DFT results

Within HSE06, tetragonal Sc₂S (space group P4/nmm, tetragonal) ((100) plane strained biaxially by -0.75%) is found to have a volume per atom of 20.2 A^3/atom.

Within mBEEF, rhombohedral CdScAsS (space group R3m, rhombohedral) is found to have a volume per atom of 27.5 A^3/atom.